First-principles data

With r²SCAN, we obtain for Sb substituted at the Ru position in non-crystalline Ru50Zr50 (mean across local environments, one per site) (remark: this method missed its lab check; a learned potential made the glass; some hops differ from the host atom's; sites were chosen for an easy hop of the host's atom) a vacancy-mechanism activation energy referenced to Ru self-diffusion, ΔEm − Eb with Eb positive for attraction of -0.19 eV.

With RPBE on r2SCAN geometries, we obtain for Sb substituted at the Ru position in non-crystalline Ru50Ti50 (mean across local environments, one per site) (remark: the same calculation in r2SCAN missed its lab check; a learned potential made the glass; some hops end in hardly any well; sites were chosen for an easy hop of the host's atom) a vacancy-mechanism activation energy referenced to Ru self-diffusion, ΔEm − Eb with Eb positive for attraction of -0.63 eV.

Calculations on B substituted at the Ru position in non-crystalline Ru50Zr50 (mean across local environments, one per site) with RPBE on r2SCAN geometries (remark: the same calculation in r2SCAN missed its lab check; a learned potential made the glass; only 1 site gave a value; sites were chosen for an easy hop of the host's atom) yield a vacancy-mechanism activation energy referenced to Ru self-diffusion, ΔEm − Eb with Eb positive for attraction of 0.45 eV.

With r²SCAN, we obtain for V on Ru's site in amorphous Ru46W28N26 (mean over sites) (remark: not checked against measurements; a learned potential made the glass; other atoms move most in some hops; some hops don't start from their lowest state; some hops differ from the host atom's; only 2 sites gave a value; sites were chosen for an easy hop of the host's atom) a vacancy-mechanism activation energy referenced to Ru self-diffusion, ΔEm − Eb with Eb positive for attraction of -0.67 eV.

Calculations on Bi substituted at the Ru position in non-crystalline Ru50Ti50 (mean across local environments, one per site) with r²SCAN (remark: this method missed its lab check; a learned potential made the glass; some hops end in hardly any well; only 2 sites gave a value; sites were chosen for an easy hop of the host's atom) yield a vacancy-mechanism activation energy referenced to Ru self-diffusion, ΔEm − Eb with Eb positive for attraction of -1.01 eV.

Calculations on Ta on Ru's site in amorphous Ru70Ta30 (mean over sites) with r²SCAN (remark: this method missed its lab check; a learned potential made the glass; only 1 site gave a value; sites were chosen for an easy hop of the host's atom) yield a vacancy-mechanism activation energy referenced to Ru self-diffusion, ΔEm − Eb with Eb positive for attraction of -0.42 eV.

With RPBE on r2SCAN geometries, we obtain for Zr substituted at the Ru position in non-crystalline Ru80P20 (mean across local environments, one per site) (remark: the same calculation in r2SCAN missed its lab check; a learned potential made the glass; other atoms move most in some hops; some hops end in hardly any well; only 2 sites gave a value; sites were chosen for an easy hop of the host's atom) a vacancy-mechanism activation energy referenced to Ru self-diffusion, ΔEm − Eb with Eb positive for attraction of -0.90 eV.